Computed values

tetragonal CePtSi2 (P4/nmm, No. 129) by r²SCAN -> density 8.06 g/cm³, energy above competing phases 393 meV/atom, cohesive energy 5.42 eV/atom, states at Fermi level 0.65 per eV per atom
cubic Sc8Rh7 (Pm-3m, No. 221) by r²SCAN -> density 6.81 g/cm³, energy above competing phases 42 meV/atom, cohesive energy 5.65 eV/atom, states at Fermi level 0.60 per eV per atom